DFT results

P-for-Si substitution at the (011) twin boundary of MnP-structure NiSi, solute coverage of 1.51 nm⁻²; PBEsol + Landauer transport (remark: the same calculation in r2SCAN missed its lab check on pure metals' clean boundaries; may not be converged); specific resistance added to the clean boundary's: -0.040 fΩ m²; specific resistance: 1.74 fΩ m²; mean electron reflection probability: 49.8 %; Landauer conductance per area: 0.2862 ×10¹⁵ S/m²